Computed values

Fe₂Co₃Si₃ (#38) by DFT (PBEsol) -> electronic density of states near the Fermi level (within about 0.4 eV) 0.886 states/eV per atom, spin polarization ratio near the Fermi energy -25.05 %, highest spin moment of any atom 1.362 Bohr magnetons, magnetocrystalline anisotropy energy (positive for an easy axis) 0.009 meV atom⁻¹, K_MCA (> 0 for an easy axis) 0.137 MJ/m³, orbital moment m_orb of the most strongly magnetic element 0.025 Bohr magnetons
Pd₃As (#1), substitutional Pb on the As site (Pb_As), substitution level 1/8 by DFT-LDA -> electronic density of states near the Fermi level (within about 0.4 eV) 0.459 states/eV per atom
TiPtAuCu (I-4m2) by DFT (PBEsol) (remark: without LO-TO splitting) -> highest Γ-point phonon frequency 237 cm^-1
SrNiF₆ (112̄0) surface (#166), film thickness 10.7 Å by HSE06 hybrid DFT -> theoretical electronic band gap 3.8 eV
TiTe (#129), sheet, 2 layers thick by HISS -> theoretical electronic band gap 0.0 eV
TlCdInBr₆ (#149) by HSE06 hybrid DFT -> lattice constant a 7.103 Å, cell parameter along the c axis 7.407 Å, volumetric mass density 4.674 g/cm^3, mean nearest-neighbour distance 2.783 Å, closest atom–atom distance 2.697 Å
YWN3 (C2/c) by rSCAN (remark: doubtful: it includes the strain energy of another functional's geometry) -> E_form -1.2 eV/atom
LiCrBr₄ (#10) by r2SCAN+rVV10 -> average volume per atom 24 A^3/atom
ZrTeS₄ (#12), sheet, 1-layer-thick film by HSE06+D3 -> mean nearest-neighbour distance 2.579 Å, distance between the outermost atomic planes 2.924 Å, lattice constant a 3.710 Å, length of lattice vector b 6.533 Å
FeCo₆Ni₂ (110) surface (#71), film thickness 9.3 Å by r2SCAN meta-GGA -> mean nearest-neighbour distance 2.368 Å, distance between the top and bottom atomic planes of the slab 8.233 Å, closest atom–atom distance 2.288 Å
Ti3InS6 (P-3m1), neutral Ti vacancy (site 2 of 2), 30-atom cell by vdW-DF-C09 -> electronic density of states near the Fermi level (within about 0.4 eV) 0.284 states/eV per atom
Ir₂CuPd (#22) by DFT (PBEsol) -> elastic Debye temperature θD 365.1 K
AlAsO₄ (100) surface (#65), film thickness 6.0 Å by HSE06 hybrid DFT (remark: doubtful: it includes the strain energy of another functional's geometry) -> surface energy 2.2 J/m^2
Li₄UO₅ (#87), substitutional H on the O site (H_O) (next to 5 Li and 1 U), substitution level 1/20 by r2SCAN meta-GGA -> total magnetization of the cell 1 Bohr magnetons, highest spin moment of any atom 0.842 Bohr magnetons
Ti₂MnIr₂CuGa₂ (#115), substitutional Zn on the Ga site (Zn_Ga), substitution level 1/8 by r2SCAN meta-GGA -> electronic density of states near the Fermi level (within about 0.4 eV) 0.366 states/eV per atom
calcium titanate-type MgAl₂O₄, substitutional Bi on the Mg site (Bi_Mg), substitution level 1/10 by DFT-LDA (remark: doubtful: it includes the strain energy of another functional's geometry) -> substitution energy E_sub 9.5 eV
RbLiTeCl6 (P312) by DFT (PBEsol) -> softest optical mode frequency at q = 0 (negative if unstable) 42.42 cm^-1
Ag2SbAlTe4 (I-4), Zn substituting for Ag (site 2 of 2), 1 in 10 by r2SCAN meta-GGA (remark: doubtful: the moment doesn't fit the electron count, so bands are partly filled on this k-mesh) -> total magnetization of the cell 0.750 Bohr magnetons, highest spin moment of any atom 0.060 Bohr magnetons
MgSn₅ (#189), neutral Sn monovacancy (V_Sn) (next to 2 Mg and 10 Sn), supercell size: 36 atoms, chemical potential limit: Mg-rich by HSE06 hybrid DFT (remark: doubtful: it includes the strain energy of another functional's geometry) -> ΔEf 0.4 eV
Ti₄VGe₃ (#140) by PET-OMAD-S (machine-learned potential) -> average volume per atom 15 A^3/atom
PtSnSe (Pca21) by DFT (PBEsol) -> average volume per atom 21 A^3/atom
ordered Hf₀.₅Ti₁.₅Ga (#26), neutral Ti-on-Ga antisite defect (Ti_Ga) (next to 1 Hf and 8 Ti), 24-atom host supercell by r2SCAN meta-GGA -> average outward movement of the atoms coordinating the defect site 0.010 Å, maximum change in position of a host atom 0.138 Å
CoGa2Al6 (P31m), neutral Al-on-Ga antisite, 54-atom cell by rev-vdW-DF2 -> electronic density of states near the Fermi level (within about 0.4 eV) 0.282 states/eV per atom
Y₈Si₃Te₄Se (#166), neutral Y monovacancy (V_Y) (next to 3 Si and 3 Te), 32-atom simulation cell, with respect to the elemental phases by rMS-RPBEl (remark: doubtful: it includes the strain energy of another functional's geometry) -> ΔEf 4.2 eV
Ca₂AlGeP (#11), neutral Ge monovacancy (V_Ge), 30-atom host supercell by HSE06 hybrid DFT (remark: doubtful) -> theoretical largest Eg near the Fermi energy 0.451 eV
Hg₄Po₃Te (#221) by PET-MAD-S 1.6 (machine-learned potential) -> polycrystalline transverse sound velocity 1.249 km s⁻¹, elastic Debye temperature θD 134.5 K
TiWMn₄ (#216), neutral H at an interstitial site (Hᵢ), 24-atom simulation cell, with respect to the elemental phases by MACE-MPA-0 (machine-learned potential) -> ΔEf 0.1 eV
ScZrCoGe₂ (#12), substitutional Ti on the Sc site (Ti_Sc), 25% Ti doping by DFT (PBEsol) -> electronic density of states near the Fermi level (within about 0.4 eV) 0.632 states/eV per atom
YV₄Fe₈ (#139), substitutional Mn on the vanadium site (Mn_V), substitution level 1/8 by r2SCAN meta-GGA (remark: doubtful) -> electronic density of states near the Fermi level (within about 0.4 eV) 0.736 states/eV per atom, spin polarization ratio near the Fermi energy -1.38 %, total magnetization of the cell 24.16 Bohr magnetons, highest spin moment of any atom 2.548 Bohr magnetons
Y₃Sc₂In₃N₈ (#12), neutral In monovacancy (V_In) (site 1 of 2), 32-atom host supercell by AK13 -> total magnetization of the cell 2.994 Bohr magnetons, highest spin moment of any atom 0.382 Bohr magnetons
Li4SeO5 (C2/c), Nb substituting for Se, 1 in 4 by AM05 (remark: doubtful: it includes the strain energy of another functional's geometry) -> substitution energy E_sub -5.1 eV
hcp Ca (0001) surface (#194), film thickness 9.6 Å by HSE06 hybrid DFT -> WF 3.1 eV [experiment: Ca (Fm-3m): work function 2.87 eV (photoelectric)]